Computed values

* K2IBr [R-3m]: r2SCAN+rVV10 m_e* (DOS) 0.37 m_0, 300 K effective density of conduction-band states N_C 5.6e+18 cm⁻³, energy distance from the lowest conduction band to the next 1.67 eV, hole mass 2.8 m_0, hole density-of-states effective mass 4.9 m_0, effective density of states in the valence band at 300 K 2.8e+20 cm⁻³
* Ti4RuZn3 [P4/mmm]: r2SCAN Drude plasma frequency 1.91 eV, Fermi-surface rms average of v_F 2.61 ×10⁵ m/s, λ × ρ_0 37.9 ×10⁻¹⁶ Ω m², ħω_p,min 1.85 eV, maximum Drude plasma frequency 2.02 eV, ρ_0λ along the best axis 34.3 ×10⁻¹⁶ Ω m²
* AuGa5Te8 [C2]: HSE06 calculated band gap 0.58 eV
* Ba2Au7Bi [P-4m2]: r2SCAN mean Bader effective charge Q_B of Ba 1.41 e, mean Bader effective charge Q_B of Au -0.45 e, mean Bader effective charge Q_B of Bi 0.34 e
* Mg3Ir2PdIn3 [P-62m]: r2SCAN NN Ir–In separation 2.74 Å, NN Pd–In separation 2.74 Å, NN Mg–Ir separation 2.86 Å
* Nb3SeBr4Cl3 [P3m1]: HSE06 calculated E_g^dir 1.65 eV, calculated band gap in the presence of spin-orbit coupling 1.65 eV
* Ba2SrZn6 [P6/mmm]: r2SCAN optical reflectivity R at 450 nm 47 %, optical reflectivity R at 550 nm 66 %, optical reflectivity R at 633 nm 67 %, optical reflectivity R at 650 nm 68 %
* B2 ScPd: r2SCAN imaginary part of the interband dielectric function at 0.5 eV 2.0, imaginary part of the interband dielectric function at 0.75 eV 6.3, imaginary part of the interband dielectric function at 1 eV 16, imaginary part of the interband dielectric function at 1.25 eV 9.4, imaginary part of the interband dielectric function at 1.5 eV 6.2, imaginary part of the interband dielectric function at 2 eV 4.6
* Y7PdS5 [Cmcm]: r2SCAN partial DOS of Y 4d states at E_F per eV and Y atom 0.65, partial DOS of Pd 4d states at E_F per eV and Pd atom 0.16, partial DOS of S 3p states at E_F per eV and S atom 0.068
* LaPdAl4Ge2 [R-3m]: r2SCAN Drude plasma frequency 3.43 eV, Fermi-surface rms average of v_F 6.84 ×10⁵ m/s, λ × ρ_0 30.5 ×10⁻¹⁶ Ω m², ħω_p,min 2.29 eV, maximum Drude plasma frequency 3.87 eV, ρ_0λ along the best axis 24.0 ×10⁻¹⁶ Ω m²
* TbHoO2(OH)2 [Pm]: r2SCAN shifted to the HSE06 gap (remark: 4f levels left out) direct absorption edge (α = 1 μm⁻¹) 6.17 eV, calculated absorption threshold measured from the band-gap energy 0.53 eV, direct absorption edge (α = 10 μm⁻¹) 6.56 eV, α_dir(589 nm) 0.00 per μm, ideal solar cell efficiency for a 0.5 μm thick absorber with direct absorption only 0.0 %
* CeTcPH [P4/nmm]: r2SCAN imaginary part of the interband dielectric function at 3 eV 9.7, imaginary part of the interband dielectric function at 5 eV 9.6